Computed values

Q: What does r²SCAN+U give for Cs2Np3O8(SeO3)2 (P-1, No. 2)?
A: The volume magnetization μ_0M is 0.029 T.

Task: estimate the r²SCAN+U result for AgMnF4 (P21/c, No. 14).
Answer: volume magnetization μ_0M 0.60 T

Task: estimate the DFT-r2SCAN result for Tl4PbPu3O12 (Im-3m, No. 229).
Answer: volume magnetization μ_0M 0.21 T

Task: estimate the r²SCAN+rVV10 result for CuC12N4H8Br2 (P-1, No. 2).
Answer: volume magnetization μ_0M 0.037 T